DFT-PBEsol run on monoclinic AlAu₆Y(0 1 0) surface (C2/m), t_film = 4.3 Å finished: nearest-neighbor distance averaged over all atoms = 2.699 Å, z_max − z_min of the slab's atomic positions = 2.522 Å, minimum atomic pair distance r_min = 2.577 Å
HSE06+D3 run on monoclinic Bi₂OS₂ (C2/m), freestanding sheet, 1L finished: nearest-neighbor distance averaged over all atoms = 2.366 Å, height difference Δz between the highest and lowest atoms = 3.408 Å, a-axis length = 4.218 Å, unit-cell edge length b = 10.35 Å